First-principles data

compound, symmetry, theory, nearest-neighbour bond length d(Ta–O) [Å], nearest-neighbour bond length d(Mn–O) [Å], nearest-neighbour bond length d(Ta–F) [Å]
MnTaO₃F, P1̄, r2SCAN+U, 1.78, 2.00, 2.11